Relaxed structures from a DFT study of Cu on Zn's site at the threading edge (a-type) dislocation in ZnO (P63mc)

They can include metastable forms and reference structures, such as a clean host or a free molecule. Learned potentials proposed many of the starting structures, and made any amorphous part.

The defect in the dipole's cell (CuO340Zn339, charge -1), relaxed in r2SCAN:
680
Lattice="27.3351 0 0 1.646 28.0585 -0.0001 0 0 10.4225" pbc="T T T"
Zn 6.26 9.158 0.006
Zn 7.686 12.089 0.002
Cu 25.335 22.68 0.382
O 6.236 9.204 1.948
O 9.173 9.261 1.939
O 19.795 11.322 1.949
O 22.894 11.279 1.947
O 25.977 11.39 1.949
O 4.609 11.938 1.949
O 10.785 11.999 1.948
O 21.349 14.126 1.924
O 24.407 14.177 1.926
O 18.331 14.327 1.938
O 27.402 14.449 1.936
O 15.332 14.56 1.95
O 3.055 14.715 1.949
O 22.867 16.933 1.884
O 19.901 17.132 1.907
O 25.82 17.254 1.904
O 16.923 17.398 1.938
O 1.485 17.511 1.941
O 21.497 20.026 1.885
O 24.16 20.097 1.881
O 18.627 20.229 1.918
O 27.13 20.298 1.936
O 2.89 20.443 1.945
O 15.586 20.379 1.947
O 19.595 0.184 1.981
O 22.979 0.175 1.98
O 16.209 0.285 1.98
O 26.402 0.283 1.982
O 2.523 0.469 1.984
O 12.78 0.481 1.983
O 5.963 0.639 1.991
O 9.36 0.644 1.99
O 17.928 2.938 1.978
O 21.297 2.884 1.978
O 24.673 2.914 1.978
O 0.754 3.033 1.981
O 14.537 3.067 1.981
O 4.21 3.237 1.988
O 11.102 3.28 1.989
O 7.663 3.449 2.004
O 19.645 5.643 1.973
O 22.972 5.625 1.973
O 16.31 5.735 1.973
O 26.317 5.686 1.974
O 2.371 5.834 1.977
O 12.937 5.899 1.976
O 5.826 6.125 1.991
O 9.481 6.198 1.994
O 21.329 8.436 1.961
O 18.155 8.514 1.962
O 24.514 8.461 1.961
O 27.665 8.59 1.961
O 15.033 8.675 1.962
O 3.386 8.814 1.958
O 12.004 8.887 1.955
O 16.742 11.503 1.954
O 1.659 11.631 1.951
O 13.733 11.72 1.955
O 7.685 12.105 1.955
O 12.337 14.784 1.954
O 6.121 14.892 1.958
O 9.253 14.913 1.96
O 13.906 17.59 1.954
O 4.55 17.681 1.956
O 7.682 17.748 1.963
O 10.82 17.715 1.962
O 6.066 20.527 1.961
O 9.268 20.542 1.965
O 12.455 20.488 1.96
O 21.15 22.761 1.975
O 17.685 22.981 1.964
O 28.221 23.039 1.972
O 4.279 23.199 1.968
O 14.302 23.159 1.968
O 7.628 23.27 1.973
O 10.961 23.256 1.973
O 22.909 25.506 1.978
O 19.531 25.559 1.976
O 26.352 25.588 1.986
O 2.486 25.783 1.977
O 16.097 25.758 1.975
O 5.915 25.939 1.981
O 12.687 25.926 1.98
O 9.305 25.988 1.982
O 24.617 22.816 2.125
Zn 22.862 18.764 2.466
Zn 20.01 18.983 2.529
Zn 25.695 19.112 2.527
Zn 22.894 21.664 2.474
Zn 19.384 21.98 2.521
Zn 22.99 2.047 2.596
Zn 19.601 2.055 2.597
Zn 16.206 2.164 2.597
Zn 26.404 2.159 2.599
Zn 2.522 2.35 2.601
Zn 12.775 2.365 2.599
Zn 5.979 2.531 2.604
Zn 9.349 2.537 2.603
Zn 17.959 4.807 2.598
Zn 21.304 4.752 2.598
Zn 24.655 4.784 2.599
Zn 0.703 4.904 2.599
Zn 14.591 4.94 2.597
Zn 4.147 5.108 2.604
Zn 11.159 5.154 2.604
Zn 7.662 5.352 2.609
Zn 19.72 7.506 2.6
Zn 22.928 7.489 2.6
Zn 26.126 7.544 2.6
Zn 16.545 7.589 2.6
Zn 1.934 7.662 2.6
Zn 13.44 7.717 2.599
Zn 4.966 7.849 2.602
Zn 10.437 7.901 2.6
Zn 21.332 10.294 2.594
Zn 24.47 10.318 2.594
Zn 18.212 10.37 2.596
Zn 27.566 10.446 2.595
Zn 15.16 10.532 2.596
Zn 3.248 10.668 2.591
Zn 12.153 10.737 2.591
Zn 6.193 11.037 2.612
Zn 9.21 11.086 2.608
Zn 22.895 13.131 2.578
Zn 19.78 13.172 2.581
Zn 25.992 13.243 2.579
Zn 16.752 13.361 2.586
Zn 1.654 13.49 2.583
Zn 13.753 13.578 2.589
Zn 4.642 13.782 2.6
Zn 10.756 13.84 2.602
Zn 7.692 13.942 2.611
Zn 21.327 15.965 2.557
Zn 24.446 16.022 2.555
Zn 18.327 16.182 2.568
Zn 27.403 16.31 2.565
Zn 15.349 16.42 2.584
Zn 3.069 16.569 2.591
Zn 12.325 16.636 2.598
Zn 6.133 16.742 2.603
Zn 9.242 16.763 2.606
Zn 17.066 19.258 2.572
Zn 1.379 19.369 2.576
Zn 13.994 19.448 2.588
Zn 4.493 19.541 2.59
Zn 7.668 19.608 2.598
Zn 10.85 19.574 2.598
Zn 26.5 22.085 2.562
Zn 15.963 22.216 2.564
Zn 2.608 22.292 2.572
Zn 12.614 22.348 2.586
Zn 5.964 22.391 2.589
Zn 9.291 22.407 2.593
Zn 21.224 24.631 2.568
Zn 24.635 24.707 2.571
Zn 17.775 24.848 2.578
Zn 28.121 24.91 2.579
Zn 14.357 25.03 2.588
Zn 4.23 25.071 2.591
Zn 7.619 25.141 2.597
Zn 10.983 25.127 2.596
Zn 19.531 27.439 2.591
Zn 22.929 27.376 2.588
Zn 26.356 27.464 2.593
Zn 16.1 27.638 2.593
Zn 2.477 27.66 2.597
Zn 5.923 27.82 2.599
Zn 12.682 27.808 2.598
Zn 9.309 27.867 2.603
Zn 7.722 8.366 2.783
O 22.882 18.73 4.422
O 22.898 13.116 4.539
O 19.772 13.159 4.543
O 26.005 13.226 4.542
O 21.326 15.946 4.511
O 24.457 15.998 4.511
O 18.318 16.163 4.532
O 27.419 16.289 4.535
O 19.99 18.958 4.489
O 25.722 19.088 4.496
O 17.063 19.242 4.545
O 1.382 19.356 4.548
O 19.601 2.071 4.587
O 22.991 2.068 4.585
O 16.204 2.183 4.587
O 26.405 2.182 4.587
O 2.523 2.373 4.591
O 12.772 2.384 4.591
O 5.974 2.536 4.599
O 9.351 2.54 4.598
O 17.96 4.819 4.58
O 21.304 4.766 4.58
O 24.655 4.801 4.58
O 0.703 4.923 4.582
O 14.592 4.954 4.582
O 4.149 5.126 4.592
O 11.151 5.171 4.593
O 7.653 5.314 4.61
O 19.722 7.509 4.568
O 22.927 7.494 4.568
O 26.126 7.548 4.566
O 16.549 7.589 4.566
O 1.935 7.665 4.564
O 13.448 7.714 4.562
O 4.965 7.849 4.56
O 10.459 7.898 4.555
O 7.741 8.048 4.618
O 21.331 10.288 4.558
O 24.474 10.311 4.558
O 18.207 10.362 4.56
O 27.576 10.436 4.559
O 15.154 10.521 4.563
O 3.261 10.662 4.559
O 12.147 10.736 4.559
O 6.22 10.98 4.561
O 9.192 11.038 4.556
O 16.74 13.345 4.553
O 1.673 13.475 4.552
O 13.739 13.566 4.559
O 4.663 13.756 4.56
O 10.74 13.819 4.561
O 7.695 13.916 4.564
O 15.34 16.405 4.554
O 3.081 16.552 4.558
O 12.315 16.622 4.565
O 6.139 16.728 4.566
O 9.238 16.75 4.569
O 13.992 19.437 4.563
O 4.494 19.532 4.564
O 7.668 19.602 4.571
O 10.847 19.567 4.571
O 22.906 21.679 4.585
O 19.354 21.992 4.553
O 26.515 22.101 4.566
O 15.949 22.22 4.567
O 2.61 22.298 4.567
O 5.963 22.397 4.576
O 9.288 22.412 4.579
O 12.608 22.352 4.576
O 21.217 24.635 4.583
O 24.65 24.699 4.587
O 17.769 24.867 4.577
O 28.126 24.934 4.574
O 14.353 25.045 4.58
O 4.23 25.09 4.582
O 10.981 25.14 4.584
O 7.618 25.156 4.585
O 22.933 27.386 4.588
O 19.529 27.456 4.588
O 26.356 27.485 4.588
O 2.479 27.686 4.588
O 16.096 27.659 4.586
O 5.922 27.838 4.591
O 12.681 27.823 4.59
O 9.308 27.882 4.593
Zn 22.875 16.949 5.14
Zn 19.605 0.182 5.204
Zn 22.976 0.178 5.204
Zn 16.216 0.294 5.199
Zn 26.388 0.292 5.202
Zn 2.516 0.486 5.203
Zn 12.784 0.496 5.201
Zn 5.96 0.647 5.206
Zn 9.362 0.651 5.205
Zn 17.932 2.943 5.201
Zn 21.298 2.889 5.203
Zn 24.669 2.923 5.201
Zn 0.749 3.047 5.2
Zn 14.538 3.08 5.198
Zn 4.21 3.254 5.2
Zn 11.099 3.3 5.197
Zn 7.664 3.429 5.203
Zn 19.645 5.644 5.197
Zn 22.971 5.627 5.197
Zn 16.307 5.735 5.19
Zn 26.318 5.688 5.193
Zn 2.382 5.838 5.181
Zn 12.918 5.901 5.174
Zn 5.861 6.148 5.162
Zn 9.425 6.247 5.153
Zn 21.329 8.432 5.199
Zn 18.158 8.506 5.199
Zn 24.512 8.455 5.199
Zn 27.662 8.581 5.199
Zn 15.041 8.663 5.198
Zn 3.379 8.808 5.199
Zn 12.024 8.882 5.197
Zn 6.261 9.157 5.217
Zn 9.174 9.223 5.21
Zn 19.793 11.317 5.196
Zn 22.895 11.275 5.195
Zn 25.981 11.384 5.195
Zn 16.74 11.494 5.196
Zn 1.662 11.623 5.194
Zn 13.735 11.712 5.197
Zn 4.622 11.917 5.2
Zn 10.778 11.982 5.201
Zn 7.686 12.089 5.213
Zn 21.35 14.123 5.182
Zn 24.413 14.173 5.179
Zn 18.328 14.321 5.183
Zn 27.408 14.443 5.181
Zn 15.328 14.551 5.191
Zn 3.062 14.705 5.195
Zn 12.329 14.774 5.202
Zn 6.123 14.886 5.208
Zn 9.249 14.907 5.21
Zn 19.907 17.13 5.156
Zn 25.82 17.254 5.162
Zn 16.93 17.392 5.182
Zn 1.479 17.507 5.188
Zn 13.908 17.583 5.2
Zn 4.547 17.681 5.204
Zn 7.68 17.749 5.21
Zn 10.819 17.713 5.209
Zn 21.537 19.907 5.171
Zn 24.153 20.025 5.169
Zn 18.658 20.217 5.173
Zn 27.104 20.295 5.166
Zn 2.873 20.449 5.198
Zn 15.602 20.377 5.193
Zn 6.057 20.534 5.205
Zn 9.268 20.548 5.209
Zn 12.463 20.491 5.205
Zn 21.169 22.741 5.181
Zn 24.672 22.81 5.171
Zn 17.706 22.986 5.181
Zn 28.187 23.057 5.174
Zn 4.259 23.213 5.198
Zn 14.314 23.169 5.195
Zn 7.621 23.283 5.204
Zn 10.964 23.267 5.203
Zn 22.927 25.487 5.211
Zn 19.548 25.556 5.194
Zn 26.332 25.586 5.205
Zn 2.468 25.797 5.2
Zn 16.107 25.77 5.197
Zn 12.692 25.939 5.202
Zn 5.907 25.953 5.203
Zn 9.304 26 5.205
O 21.351 14.13 7.136
O 24.405 14.182 7.135
O 18.332 14.328 7.148
O 27.4 14.452 7.149
O 22.866 16.953 7.085
O 19.901 17.135 7.114
O 25.819 17.261 7.126
O 16.925 17.399 7.149
O 21.502 20.005 7.073
O 24.162 20.079 7.099
O 18.63 20.232 7.131
O 27.11 20.298 7.119
O 24.67 22.783 7.145
O 28.205 23.04 7.147
O 19.607 0.168 7.193
O 22.979 0.164 7.193
O 16.213 0.282 7.191
O 26.393 0.272 7.193
O 2.52 0.466 7.195
O 12.781 0.48 7.194
O 5.962 0.638 7.202
O 9.36 0.644 7.202
O 17.933 2.931 7.191
O 21.299 2.879 7.19
O 24.67 2.91 7.19
O 0.75 3.029 7.193
O 14.539 3.066 7.192
O 4.208 3.236 7.199
O 11.102 3.28 7.2
O 7.663 3.448 7.215
O 19.647 5.641 7.184
O 22.972 5.624 7.184
O 16.313 5.733 7.185
O 26.316 5.684 7.185
O 2.369 5.833 7.188
O 12.938 5.898 7.187
O 5.825 6.125 7.203
O 9.481 6.198 7.205
O 21.329 8.436 7.173
O 18.156 8.513 7.174
O 24.514 8.461 7.172
O 27.664 8.591 7.173
O 15.033 8.675 7.174
O 3.385 8.814 7.17
O 12.005 8.887 7.166
O 6.235 9.205 7.159
O 9.173 9.261 7.15
O 19.796 11.324 7.16
O 22.894 11.28 7.158
O 25.976 11.392 7.16
O 16.742 11.503 7.166
O 1.659 11.632 7.163
O 13.733 11.72 7.167
O 4.608 11.939 7.16
O 10.785 12 7.159
O 7.684 12.105 7.166
O 15.332 14.56 7.161
O 3.052 14.718 7.16
O 12.337 14.785 7.165
O 6.12 14.893 7.17
O 9.252 14.913 7.171
O 1.479 17.517 7.152
O 13.907 17.59 7.165
O 4.548 17.683 7.167
O 7.681 17.748 7.174
O 10.82 17.715 7.173
O 2.881 20.444 7.161
O 15.587 20.379 7.157
O 6.062 20.526 7.172
O 9.267 20.541 7.176
O 12.455 20.488 7.171
O 21.139 22.758 7.164
O 17.684 22.982 7.166
O 4.27 23.197 7.177
O 14.301 23.159 7.177
O 7.624 23.268 7.184
O 10.96 23.255 7.183
O 22.926 25.469 7.197
O 19.535 25.554 7.188
O 26.344 25.561 7.189
O 2.481 25.777 7.186
O 16.098 25.757 7.186
O 5.913 25.937 7.191
O 12.687 25.926 7.191
O 9.304 25.987 7.193
Zn 20.005 18.982 7.747
Zn 22.859 21.634 7.703
Zn 19.375 21.987 7.748
Zn 26.468 22.101 7.69
Zn 19.606 2.042 7.81
Zn 22.99 2.036 7.811
Zn 26.4 2.149 7.81
Zn 16.208 2.162 7.808
Zn 2.52 2.347 7.811
Zn 12.776 2.365 7.81
Zn 5.978 2.531 7.814
Zn 9.349 2.537 7.814
Zn 21.305 4.747 7.81
Zn 17.961 4.802 7.81
Zn 24.654 4.78 7.811
Zn 0.701 4.901 7.811
Zn 14.593 4.939 7.809
Zn 4.146 5.107 7.815
Zn 11.16 5.154 7.815
Zn 7.662 5.352 7.819
Zn 19.721 7.505 7.811
Zn 22.928 7.488 7.811
Zn 26.126 7.543 7.812
Zn 16.546 7.588 7.811
Zn 1.933 7.661 7.812
Zn 13.441 7.716 7.81
Zn 4.966 7.849 7.814
Zn 10.437 7.901 7.811
Zn 21.332 10.294 7.805
Zn 24.47 10.319 7.805
Zn 18.213 10.37 7.807
Zn 27.565 10.447 7.806
Zn 15.16 10.531 7.807
Zn 3.247 10.668 7.803
Zn 12.153 10.737 7.802
Zn 6.192 11.038 7.822
Zn 9.209 11.087 7.82
Zn 22.895 13.132 7.79
Zn 19.781 13.175 7.792
Zn 25.989 13.246 7.791
Zn 16.753 13.361 7.797
Zn 1.653 13.492 7.795
Zn 13.753 13.578 7.801
Zn 4.64 13.784 7.811
Zn 10.756 13.84 7.814
Zn 7.692 13.942 7.822
Zn 21.333 15.972 7.764
Zn 24.437 16.027 7.765
Zn 18.329 16.183 7.781
Zn 27.402 16.312 7.784
Zn 15.35 16.421 7.795
Zn 3.063 16.573 7.801
Zn 12.325 16.636 7.809
Zn 6.13 16.744 7.815
Zn 9.241 16.763 7.817
Zn 22.861 18.765 7.756
Zn 25.704 19.116 7.778
Zn 17.066 19.259 7.784
Zn 1.359 19.381 7.785
Zn 13.995 19.448 7.8
Zn 4.486 19.543 7.802
Zn 7.665 19.608 7.81
Zn 10.849 19.574 7.809
Zn 15.963 22.218 7.775
Zn 2.586 22.298 7.774
Zn 12.614 22.348 7.796
Zn 5.957 22.391 7.797
Zn 9.289 22.407 7.803
Zn 21.224 24.621 7.794
Zn 17.775 24.846 7.792
Zn 28.117 24.897 7.795
Zn 14.357 25.029 7.799
Zn 4.227 25.068 7.8
Zn 7.617 25.14 7.807
Zn 10.982 25.126 7.807
Zn 22.941 27.342 7.816
Zn 19.536 27.434 7.803
Zn 26.348 27.434 7.812
Zn 16.101 27.637 7.804
Zn 2.473 27.654 7.805
Zn 5.922 27.818 7.809
Zn 12.683 27.808 7.809
Zn 9.308 27.866 7.814
Zn 24.647 24.61 7.861
Zn 7.721 8.367 7.995
O 21.331 15.942 9.718
O 24.464 15.994 9.719
O 18.318 16.158 9.744
O 22.924 18.722 9.687
O 19.981 18.941 9.703
O 25.7 19.144 9.737
O 22.594 21.503 9.705
O 26.711 22.092 9.657
O 19.601 2.067 9.798
O 22.991 2.061 9.799
O 16.204 2.184 9.797
O 26.408 2.189 9.797
O 2.527 2.379 9.801
O 12.772 2.386 9.802
O 5.976 2.539 9.809
O 9.351 2.542 9.809
O 17.96 4.818 9.791
O 21.304 4.762 9.791
O 24.654 4.799 9.792
O 0.704 4.926 9.793
O 14.592 4.955 9.793
O 4.151 5.129 9.802
O 11.152 5.172 9.804
O 7.654 5.315 9.821
O 19.722 7.508 9.779
O 22.927 7.492 9.779
O 26.126 7.547 9.778
O 16.549 7.589 9.777
O 1.935 7.666 9.775
O 13.448 7.714 9.773
O 4.964 7.851 9.771
O 10.458 7.899 9.766
O 7.74 8.049 9.829
O 21.332 10.287 9.769
O 24.475 10.311 9.769
O 18.207 10.361 9.771
O 27.576 10.436 9.77
O 15.154 10.52 9.774
O 3.259 10.665 9.77
O 12.147 10.736 9.77
O 6.219 10.981 9.771
O 9.192 11.038 9.767
O 22.9 13.115 9.751
O 19.773 13.157 9.754
O 26.007 13.226 9.754
O 16.739 13.344 9.764
O 1.667 13.48 9.764
O 13.739 13.566 9.771
O 4.662 13.756 9.771
O 10.74 13.818 9.772
O 7.694 13.915 9.775
O 27.403 16.305 9.751
O 15.34 16.404 9.766
O 3.08 16.549 9.767
O 12.316 16.621 9.776
O 6.139 16.726 9.777
O 9.238 16.749 9.78
O 17.058 19.24 9.756
O 1.391 19.35 9.757
O 13.99 19.436 9.774
O 4.502 19.528 9.774
O 7.671 19.6 9.782
O 10.848 19.566 9.782
O 19.308 22 9.767
O 15.937 22.222 9.777
O 2.652 22.301 9.771
O 5.978 22.396 9.785
O 9.292 22.411 9.789
O 12.605 22.352 9.786
O 21.216 24.632 9.802
O 24.693 24.719 9.811
O 17.765 24.872 9.789
O 14.352 25.048 9.791
O 28.155 24.952 9.789
O 4.243 25.096 9.791
O 10.982 25.141 9.795
O 7.623 25.158 9.795
O 22.93 27.375 9.806
O 19.526 27.456 9.798
O 26.372 27.495 9.802
O 2.489 27.699 9.796
O 16.095 27.662 9.796
O 5.927 27.843 9.801
O 12.681 27.825 9.8
O 9.309 27.883 9.803
Zn 19.61 0.172 10.411
Zn 22.977 0.16 10.407
Zn 16.217 0.294 10.41
Zn 26.397 0.297 10.411
Zn 2.524 0.494 10.415
Zn 12.783 0.498 10.412
Zn 5.963 0.65 10.417
Zn 9.363 0.653 10.416
Zn 17.933 2.941 10.411
Zn 21.298 2.883 10.412
Zn 24.668 2.918 10.41
Zn 0.752 3.05 10.41
Zn 14.538 3.08 10.409
Zn 4.212 3.257 10.411
Zn 11.099 3.301 10.409
Zn 7.665 3.431 10.414
Zn 19.646 5.642 10.407
Zn 22.971 5.625 10.408
Zn 16.307 5.734 10.401
Zn 26.318 5.687 10.403
Zn 2.383 5.84 10.391
Zn 12.919 5.902 10.385
Zn 5.862 6.15 10.373
Zn 9.426 6.247 10.364
Zn 21.329 8.431 10.41
Zn 18.159 8.505 10.41
Zn 24.512 8.455 10.41
Zn 27.661 8.581 10.409
Zn 15.041 8.662 10.409
Zn 3.378 8.81 10.409
Zn 12.024 8.882 10.408
Zn 9.174 9.223 10.421
Zn 19.793 11.315 10.407
Zn 22.896 11.274 10.406
Zn 25.981 11.384 10.406
Zn 16.741 11.493 10.407
Zn 1.659 11.628 10.404
Zn 13.736 11.712 10.408
Zn 4.622 11.917 10.412
Zn 10.778 11.982 10.412
Zn 21.351 14.121 10.391
Zn 24.416 14.174 10.392
Zn 18.328 14.317 10.395
Zn 27.401 14.456 10.389
Zn 15.328 14.551 10.402
Zn 3.062 14.704 10.407
Zn 12.329 14.773 10.413
Zn 6.123 14.885 10.419
Zn 9.249 14.907 10.421
Zn 22.881 16.942 10.36
Zn 19.911 17.12 10.371
Zn 25.795 17.294 10.359
Zn 16.932 17.39 10.392
Zn 1.478 17.505 10.399
Zn 13.909 17.583 10.411
Zn 4.546 17.678 10.414
Zn 7.68 17.748 10.421
Zn 10.82 17.713 10.42
Zn 21.517 19.925 10.361
Zn 18.656 20.217 10.381
Zn 24.129 20.206 10.35
Zn 27.123 20.302 10.396
Zn 2.88 20.449 10.402
Zn 15.601 20.378 10.405
Zn 6.061 20.533 10.416
Zn 9.269 20.548 10.42
Zn 12.463 20.491 10.416
Zn 21.165 22.731 10.392
Zn 17.689 22.992 10.398
Zn 28.263 23.081 10.405
Zn 4.285 23.22 10.409
Zn 14.308 23.171 10.408
Zn 7.629 23.285 10.416
Zn 10.965 23.268 10.415
Zn 22.977 25.432 10.399
Zn 19.551 25.555 10.404
Zn 26.338 25.576 10.401
Zn 2.489 25.815 10.411
Zn 16.104 25.773 10.408
Zn 12.691 25.941 10.413
Zn 5.916 25.96 10.415
Zn 9.306 26.003 10.417
